Computed values

- amorphous HfO2 with 6.7 OH groups/nm², surface Hf atom (bonded to 6 O, and to Cl of the adsorbate; 1.3 Å below the adsorbate-free surface's top heavy atom) beside reacted GeCl4 (split into Cl3Ge (on O) and Cl (on Hf)), surface coverage 0.84 nm⁻²: r2SCAN ΔSCF on r2SCAN+rVV10 geometries (remark: its lab check passed, but had no case like this; one small patch, and a learned potential made the glass; other products may be lower; less sure for a transition metal in a compound) Hf 4f7/2 chemical shift referenced to the substrate's own Hf 4f7/2 line 0.89 eV, Hf 4f7/2 core-level shift excluding final-state screening, relative to the same line of the substrate 0.72 eV, ΔBE_final(Hf 4f7/2) vs. substrate peak 0.17 eV